formula, space group, method, states at the Fermi level [per eV per atom]
LaRh₂SbAs, No. 129, r2SCAN, 0.52
CaZrNi₂As₂ (calcium zirconium nickel arsenide), No. 194, r2SCAN, 0.36
intermetallic Hf₄Al₃, No. 191, r2SCAN, 0.33
Sr2Au3P, Fmmm, r2SCAN, 0.35
La₂MgAu₄Ge₃ (lanthanum magnesium gold germanide), No. 115, r2SCAN, 0.33
Sc5Ir2In4, Pbam, r2SCAN, 0.44
Ni₅CrO₄(BO₃)₂, No. 26, r2SCAN+U, 0.034
intermetallic NbCr₂, No. 194, r2SCAN, 0.88
intermetallic LiV₄Ru₅, No. 123, r2SCAN, 0.64
HfNb8, C2/m, r2SCAN, 1.36
intermetallic SrMgZn₂In, No. 44, r2SCAN, 0.47
Ho₂Mo₂C₃ (holmium molybdenum carbide), No. 12, r2SCAN, 0.36
intermetallic Sr₂Pt₃In₅, No. 36, r2SCAN, 0.50
intermetallic Sc₄ZnGa₃, No. 166, r2SCAN, 0.45
Ni4Rh4Pt, I4/mmm, r2SCAN, 0.79
intermetallic PdAg₂Au₆, No. 12, r2SCAN, 0.26
intermetallic CaYMg₆, No. 38, r2SCAN, 0.66
intermetallic Mg₇Ga₅Sn, No. 44, r2SCAN, 0.40
Ra₄SbBr₄, No. 12, r2SCAN+rVV10, 0.43
SrEuAu₂Sb₂ (strontium europium gold antimonide), No. 164, r2SCAN+rVV10, 0.11
LaMn₄Sb₁₂ (lanthanum manganese antimonide), No. 204, r2SCAN, 0.40
Hf₆AuSb₂ (hafnium gold antimonide), No. 189, r2SCAN, 0.55
intermetallic Y₂CuSn, No. 11, r2SCAN, 0.45
La5Co2Al2, Pbam, r2SCAN, 0.63
SrAgAlGe2, I-4m2, r2SCAN, 0.39
Ba₄Zn₃Si (barium zinc silicide), No. 25, r2SCAN, 0.69
intermetallic ScTaFeRu, No. 216, r2SCAN, 0.25
Y12Co6Sn, Im-3, r2SCAN, 0.53
Y2GaAl, Fm-3m, r2SCAN, 0.37
K₃PaTi₂Te₆ (potassium protactinium titanium telluride), No. 12, r2SCAN+rVV10, 0.22
intermetallic CoRuIr, No. 63, r2SCAN, 1.05
intermetallic AgZn₃Al, No. 8, r2SCAN, 0.25